First-principles data

When KIr(PO4)2 in #12 is calculated with DFT-r2SCAN, the V/N is 13.8 Å3/atom.